crystal; symmetry; method; magnetisation [T]
Cs4Pu3Si4O17; P1, triclinic; r²SCAN+U; 0.24